Simulation summary

HSE06 on r2SCAN geometries run on amorphous In-Ga-Zn oxide (In:Ga:Zn = 1:2:1), O atom (bonded to 3 Ga and 1 Zn; 3.02 Å from the defect) at interstitial H (charge -1; as H on metal; nearest metals Ga at 1.6 Å, Zn at 2.1 Å, In at 2.8 Å, Zn at 3.0 Å and Zn at 3.2 Å) (remark: such values missed their lab check; a learned potential made the glass; usually not the lowest form at this charge) finished: ¹⁷O quadrupolar coupling constant C_Q = 3.94 MHz
r2SCAN meta-GGA run on ordered Ga0.875Al0.125As [F-43m], interstitial Si atom (Si_i), ordered phase of the alloy finished: shortest Si–Ga bond length, q = +2 = 2.63 Å, shortest Si–Ga bond length, q = 0 = 2.26 Å
HSE06-D3//r2SCAN+rVV10 run on NH2 adsorption complex on hydroxylated rutile SnO2(110) (4.7 terminal OH/nm², 4.7 bridging OH/nm²), not dissociated, surface concentration 0.78E14 cm-2 (remark: not checked against measurements; depends on the slab's thickness; at best metastable, as a reacted form is lower in r2SCAN+rVV10) finished: adsorbate binding energy Eb (more negative = stronger binding) = -0.42 eV
rev-vdW-DF2 run on reaction Zn(iPr-amd)(C2H5)* → Zn(iPr-amd)* + C2H5* on Co(0001), iPr-amd: N,N'-diisopropylacetamidinate (remark: this method missed its lab check) finished: ETS − EIS, with the adsorbed reactant as initial state = 0.43 eV, transition-state energy relative to the gas-phase reactant = -1.79 eV
r2SCAN ΔSCF on r2SCAN+rVV10 geometries run on hydroxylated α-Al2O3(0001) termination with 15.3 μ-OH/nm², C atom (in C4H10O2Sb; bonded to 2 H, O and C; one of 2 alike) of the adsorbed product of the step O-H* + Sb(OEt)3 → O-Sb(OEt)2* + EtOH, areal coverage of 0.73 per square nanometer (remark: not checked against measurements; the product may have lower forms; less sure, as electrons probably drifted into a level that the hole pulls down) finished: core-level C 1s binding-energy shift (relative to C bonded to 2 H, O and C in gaseous Sb(OEt)3) = -1.37 eV, final-state (screening) part of the C 1s shift (relative to C bonded to 2 H, O and C in gaseous Sb(OEt)3) = -0.74 eV
HSE06 hybrid DFT run on a Ga vacancy near the interface of Al2O3 on In0.5Ga0.5As(110), 5.0 Å into the In0.5Ga0.5As from interface 1, the upper (110) face of In0.5Ga0.5As against Al2O3, at a site bonded to 4 As, Fermi level at the VBM of In0.5Ga0.5As, against α-Ga (remark: one site in one model; a hybrid's energy for a metal is a doubtful reference; not checked against measurements) finished: defect formation energy E_f for q = -1 = 3.63 eV
HSE06 hybrid DFT run on monoclinic P21/c HfO2 co-doped with Al (3.12%) and P (3.12%) on the cation sublattice, zero external stress, random alloy modelled by one Hf30AlPO64 SQS (remark: not checked against measurements) finished: calculated Eg (counting any defect levels) = 5.83 eV
r2SCAN meta-GGA run on amorphous indium zinc oxide with an atomic In:Zn ratio of 5:1, O atom (bonded to 4 In; 3.49 Å from the defect) at an O vacancy with one H 2.1 Å away (charge -1; as H on metal; the missing O was bonded to 3 In; the metals nearest to the vacant site are In at 1.7 Å, In at 1.8 Å, In at 2.2 Å, In at 3.6 Å and In at 3.9 Å) (remark: such values missed their lab check; a learned potential made the glass; the structure isn't a minimum in HSE06; metals trap two of the electrons, and in HSE06 such forms are almost never as stable as charge +1) finished: ¹⁷O quadrupolar coupling constant C_Q = 3.03 MHz, asymmetry ηQ of the quadrupole coupling tensor = 0.56
r2SCAN meta-GGA run on amorphous gallium zinc oxide with an atomic Ga:Zn ratio of 5:1, O atom (bonded to 4 Ga; 2.83 Å from the defect) at an O vacancy holding two H (charge 0; as two H on metals; the missing O was bonded to 3 Ga; nearest metals Ga at 1.9 Å, Ga at 2.1 Å, Ga at 2.6 Å, Ga at 3.0 Å and Ga at 3.4 Å) (remark: such values missed their lab check; a learned potential made the glass) finished: ¹⁷O quadrupolar coupling constant C_Q = 3.05 MHz, asymmetry ηQ of the quadrupole coupling tensor = 0.65
one-shot HSE06 on r2SCAN+rVV10 orbitals and geometries run on self-supporting (101)-cut sheet of tetragonal anatase (I41/amd) TiO2 made up of 6 layers of cations, 2x1 cell, bare film, Ce-doped at 1 Ti sites, cell area 39 Å², dopants at the surface cation sites (remark: not checked against measurements; one-shot gaps come out too wide in this compound; the k-mesh can miss a band edge) finished: surface electron affinity on the side of the slab closer to the dopants = 2.73 eV, electron affinity of the far surface = 4.20 eV, calculated Eg (counting any surface states) = 4.17 eV
r2SCAN+rVV10 run on substitutional Al on the Mo site next to S vacancy in freestanding 2H-MoS2 monolayer (remark: not checked against measurements) finished: binding energy Eb for neutral pair from neutral constituents (positive means attraction) = 1.44 eV
optB88-vdW on rev-vdW-DF2 geometries run on bare WC(0001), ending in W, ordered monolayer of the amine C8H19N (R-NH2 → RNH2*, R = octyl), 2-molecule cell, 5.47 molecules/nm² (remark: this kind of calculation missed its lab check; such changes were mostly too negative; noisy by about 0.05 eV) finished: ΔΦ = -3.06 eV